Computed values

Formula & Symmetry & Method & V/N [Å^3/atom] \\
\hline
Ga$_{5}$Th$_{2}$Cs & R$\bar{3}$m & r2SCAN+rVV10 & 27.3 \\